Na2GeBr4 (Pbam) by r2SCAN+rVV10 -> average Bader volume per Na atom 10.0 Å3, average Bader volume per Ge atom 17.6 Å3, average Bader volume per Br atom 38.3 Å3
Sc3MgGa2 (P4/mmm) by r2SCAN meta-GGA -> hyperbolic spectral bandwidth Δ(ħω) 0.00 eV, interband ε2 averaged over 800–2500 nm 30